[the study of a defect (r²SCAN, against HSE06's band edges)] LaTaO4 (P21), vacant oxygen site: mid-gap formation energy of an O vacancy at the oxygen-poor limit = -1.59 eV